{"compound": "trigonal Ru2NiAl3", "space_group": "P-3m1", "system": "+3% biaxial strain in the (0001) plane", "method": "DFT-LDA", "D(E) averaged from about 0.2 eV below to about 0.2 eV above EF [states/eV per atom]": 0.247}